Formula  Case  Method  Remark  Result
amorphous In-Ga-Zn oxide (In:Ga:Zn = 1:4:1)  O atom (bonded to 1 In, 1 Ga and 1 Zn at 1.79 to 2.09 Å), defect-free, quenched sample 7  r²SCAN with semicore states  such values missed their lab check; a learned potential made the glass  ¹⁷O quadrupole coupling C_Q (eQV_zz/h) -4.94 MHz
amorphous In-Ga oxide (In:Ga = 1:1)  O atom (bonded to 1 In and 2 Ga; 2.64 Å from the defect) at an O vacancy with one H 2.1 Å away (charge -1; as H on metal; the missing O was bonded to 3 Ga; the metals nearest to the vacant site are Ga at 1.7 Å, In at 1.7 Å, Ga at 2.7 Å, Ga at 3.3 Å and Ga at 3.4 Å)  LAK on r²SCAN geometries  such values missed their lab check; a learned potential made the glass; metals trap two of the electrons, and in HSE06 such forms are almost never as stable as charge +1; includes a lasting rearrangement of the glass  ¹⁷O quadrupole coupling C_Q (eQV_zz/h) 4.35 MHz
amorphous InZnO_x (In/Zn = 5/1)  O atom (bonded to 4 In; 3.56 Å from the defect) at an O vacancy holding two H (charge +2; as one H on metal and a hydroxyl; the missing O was bonded to 3 In; nearest metals In at 1.9 Å, In at 2.2 Å, In at 2.7 Å, In at 3.1 Å and In at 3.3 Å)  r2SCAN  such values missed their lab check; a learned potential made the glass  ¹⁷O quadrupole coupling C_Q (eQV_zz/h) 1.81 MHz; EFG asymmetry parameter η 0.51
In-Ga-Zn oxide (amorphous, 2:3:1 metal atomic ratio)  O atom (bonded to 1 In, 2 Ga and 1 Zn; to 1 In, 1 Ga and 1 Zn without the defect; 3.16 Å from the defect) at interstitial H (charge -1; as a hydroxyl; nearest metals Ga at 2.4 Å, Zn at 2.6 Å, In at 2.8 Å, Ga at 3.0 Å and Ga at 3.1 Å)  r2SCAN  such values missed their lab check; a learned potential made the glass; metals trap two of the electrons, and in HSE06 such forms are almost never as stable as charge +1; includes a lasting rearrangement of the glass  ¹⁷O quadrupole coupling C_Q (eQV_zz/h) 3.28 MHz; EFG asymmetry parameter η 0.03